* tetragonal Hf2ZrPt (P4/mmm, #123): PBEsol ΔEf -0.55 eV atom⁻¹